[vdW-DF2] KTaO3 (Pm-3m), Se substituting for O, 1 in 24 (remark: doubtful: it includes the strain energy of another functional's geometry): substitution energy = 5.82 eV
[HSE06 hybrid DFT] Nb5Te4 (I4/m, no. 87), Re_Nb (12-fold site), on 1 of 25 sublattice sites: substitution energy = 0.67 eV
[BEEF-vdW] Pd9Sn2Bi (P4/mmm, no. 123), Zn_Sn, on 1 of 4 sublattice sites: substitution energy = 0.44 eV
[r2SCAN meta-GGA] Cd2Zn2SeTe3 (P3m1), Sb substituting for Te (site 2 of 3), 1 in 12: substitution energy = 1.54 eV
[r2SCAN meta-GGA] Y3Sc2Sb3 (P6_3/mcm, no. 193), Lu_Y, on 1 of 12 sublattice sites: substitution energy = 0.30 eV
[GGA-PBEsol] La2Pd3ZnSn4 (C222), Sb substituting for Sn (site 1 of 3), 1 in 12: substitution energy = 0.12 eV
[r²SCAN+SOC] Nb2Pd4InGa (Pmmm, no. 47), Li_Pd, on 1 of 16 sublattice sites (remark: doubtful: it includes the strain energy of another functional's geometry): substitution energy = 0.85 eV
[r²SCAN+rVV10+SOC] Ag3Cu2 (R-3m, no. 166), Mg_Ag (next to 12 Ag), on 1 of 21 sublattice sites (remark: doubtful: it includes the strain energy of another functional's geometry): substitution energy = -0.40 eV
[GGA-PBEsol] Hf3Co2Cu (P4/mmm, no. 123), Fe_Cu, on 1 of 4 sublattice sites (remark: doubtful: the cells may be in different spin or electronic states, so their differences needn't come from the stated change): substitution energy = -0.31 eV
[DFT-LDA] BaBi2F12 (P-1, no. 2), Cl_F (site 4 of 6), on 1 of 24 sublattice sites: substitution energy = 1.69 eV
[GGA-PBEsol] Ba4SbSe2Br (I4/mmm, no. 139), S_Se, on 1 of 8 sublattice sites: substitution energy = -0.01 eV
[HSE06 hybrid DFT] Heusler LiNi2Ge (Fm-3m), Cu substituting for Ni, 1 in 16 (remark: doubtful: it includes the strain energy of another functional's geometry): substitution energy = 0.39 eV